formula, case, method, shortest bond length between an H atom of the adsorbate and an Cu atom of the surface [Å], largest Al-C bond length change upon adsorption [Å], largest C-H bond length change upon adsorption [Å], largest C-O bond length change upon adsorption [Å]
[AlMe2(OiPr)]2 adsorbed on bare Cu(111), "coverage 0.67 per nm², intact", r2SCAN+rVV10, 2.05, 0.016, 0.016, 0.012